Calculated properties

formula & space group & functional & BTE-calculated LTC along the a axis at 300 K using r2SCAN [W/mK] & κph(300 K) parallel to b from the Peierls–Boltzmann equation at the r²SCAN level [W/mK] & r2SCAN BTE lattice thermal conductivity along c at 300 K [W/mK] & cutoff MFP giving half of the total lattice thermal conductivity at 300 K by the BTE with the r2SCAN meta-GGA [nm] & direction-averaged phonon thermal conductivity of the isotopically pure crystal at 300 K from the Boltzmann transport equation with r2SCAN [W/mK] & Γ_4ph/Γ_total of heat-carrying phonons at 300 K (r2SCAN, BTE) [%] \\
\hline
AgCd2InS4 & Cm & r²SCAN+rVV10 & 0.96 & 1.50 & 0.96 & 7.0 & 1.14 & 36.6 \\
CuZnAuSiTe4 & I-4 & r²SCAN+rVV10 & 1.68 & 1.68 & 1.27 & 32.1 & 1.56 & 24.2 \\